With MACE-MPA-0 (machine-learned potential), we obtain for Nb3Fe2Pd [P4/mmm] a highest Gamma-point phonon wavenumber of the calculated cell of 236.6 1/cm.